Within r²SCAN+D3(BJ), TiF in R-3m ((0001) biaxial strain, ε = +1%) is found to have a lowest optical phonon frequency at Γ (imaginary shown as negative) of 148.7 cm⁻¹. PdAg3 in P63/mmc was studied in DFT (r2SCAN), where its bulk resistivity at room temperature equals 2.0 μΩ-cm. Within DFT-LDA, Al5Ni4Co in P4/mmm is found to have a heat of formation of -0.70 eV/atom. Within DFT (PBEsol), InAl3N4 in Amm2 (+1.5% biaxial strain in the (001) plane) is found to have an E(ε) − E(0) of 3.493 meV per atom and an average in-plane stress (σxx + σyy)/2 (tensile > 0) of 3.219 GPa. Within DFT (r2SCAN), Mn3Sr2As2O2 in I-4m2 (remark: without LO-TO splitting) is found to have a top zone-centre optical mode of 465 cm⁻¹. Within PET-OMat-S (machine-learned potential), MgZr2ScN in P4/mmm ((001) biaxial strain, ε = +0.8%) is found to have a lowest optical phonon frequency at Γ (imaginary shown as negative) of 172.4 cm⁻¹. Within HISS, Cu2Mo in P4/mmm is found to have a calculated bandgap energy of 0.00 eV. Within DFT (r2SCAN), AlLiIrZr in F-43m is found to have a density of states N(E) averaged over approximately EF ± 0.2 eV of 0.931 states/eV per atom, an average vF of 2.559 10⁵ m/s, a Hill shear modulus of 66.48 GPa, a Hill-averaged Young's modulus of 173.1 GPa, an elastic stiffness coefficient c11 of 211.8 GPa and an elastic stiffness coefficient c12 of 112.2 GPa. Al7GaN4P4 in R3m was studied in hybrid DFT (HSE06) (remark: doubtful: the gap is so narrow that the bands may be inverted), where its CBM effective mass equals 0.22 mₑ. Zr2BC in Amm2 was studied in DFT (PBEsol), where its K0 equals 198 GPa. GeSiC2 in P-6m2 was studied in r²SCAN+rVV10, where its average volume per atom equals 15.0 Å^3/atom. ZnAl2HfN4 in I-42m was studied in DFT (PBEsol), where its CBM effective mass equals 0.49 mₑ.